Calculated properties

Crystal & Symmetry & Case & Theory & Mean NN distance [Å] & Distance between the top and bottom atomic planes of the slab [Å] & Minimum interatomic distance [Å] \\
\hline
InN(110) & F$\bar{4}$3m, no. 216 & 7.1 Å film & PBE & 2.131 & 5.463 & 2.089 \\